Calculated properties

| formula | space group | system | method | result |
|---|---|---|---|---|
| Ti2CN | No. 227 | (100) face | BEEF-vdW, on RPBE's structures | adsorption energy of H by BEEF-vdW 0.12 eV |
| Zr5C3N2 | R-3m | (10-110) surface | BEEF-vdW, on RPBE's structures | adsorption energy of H by BEEF-vdW -0.21 eV; adsorption energy of N by BEEF-vdW -0.33 eV; adsorption energy of H less that of N by BEEF-vdW 0.12 eV |
| PtTe | R-3m | (0001) surface, slab: large | BEEF-vdW, on RPBE's structures | adsorption energy of H by BEEF-vdW 0.59 eV; adsorption energy of OOH by BEEF-vdW 4.06 eV; adsorption energy of H less that of OOH by BEEF-vdW -3.47 eV |
| B2 CoGa | No. 221 | (110) face, slab: large | BEEF-vdW, on RPBE's structures | adsorption energy of H by BEEF-vdW -0.22 eV; adsorption energy of S by BEEF-vdW -1.48 eV; adsorption energy of H less that of S by BEEF-vdW 1.26 eV |
| PdCu3Zn2 | No. 12 | (100) face, slab: large | BEEF-vdW, on RPBE's structures | adsorption energy of H by BEEF-vdW 0.10 eV; adsorption energy of CO by BEEF-vdW -0.74 eV; adsorption energy of H less that of CO by BEEF-vdW 0.84 eV |
| LaNi4Ga | No. 65 | (010) face, slab: large | BEEF-vdW, on RPBE's structures | adsorption energy of H by BEEF-vdW -0.45 eV; adsorption energy of N by BEEF-vdW -0.44 eV; adsorption energy of H less that of N by BEEF-vdW -0.01 eV |
| VGaGe | No. 43 | (110) face, slab: large | BEEF-vdW, on RPBE's structures | adsorption energy of H by BEEF-vdW -0.32 eV; adsorption energy of N by BEEF-vdW -1.03 eV; adsorption energy of H less that of N by BEEF-vdW 0.71 eV |
| CoGa2 | P4/mmm | (100) surface, slab: large | BEEF-vdW, on RPBE's structures | adsorption energy of H by BEEF-vdW 0.01 eV; adsorption energy of S by BEEF-vdW -1.31 eV; adsorption energy of H less that of S by BEEF-vdW 1.32 eV |